Computed values

We ran r²SCAN on InGa3Al2P6 [#25] (remark: without LO-TO splitting) and found that its top optical phonon is 453 cm⁻¹. We ran LDA on ScBr3 (scandium bromide) [#148] and found that its volume is 28 Å³ per atom. When chalcopyrite CuBSe2 [#122] is calculated with r²SCAN, the lattice constant a is 5.289 Å, the lattice constant c is 9.670 Å, the density is 5.704 g/cm³, the mean distance to the nearest neighbour is 2.163 Å, the shortest distance from Cu to its first shell of neighbours is 2.381 Å and the longest distance from Cu to its first shell of neighbours is 2.381 Å. We ran MS2 on CaAgZnSi2 [#119] (biaxially strained by +3% in the (001) plane) and found that its computed band gap is 0.0 eV. We ran PBEsol on ZrMo2CN2 [#44] and found that its energy of formation is -0.7 eV per atom. We ran PBEsol on Ba4As2HBr [#166] (biaxially strained by +3% in the (0001) plane) and found that its volume is 33 Å³ per atom. When Cd4MgZnSe5Te [Cm] (-2% biaxial strain in the (001) plane) is calculated with N12, the volume is 27 Å³ per atom. When YRu2Si2 [#69] is calculated with MACE-MPA-0 (machine-learned potential), the volume is 17 Å³ per atom.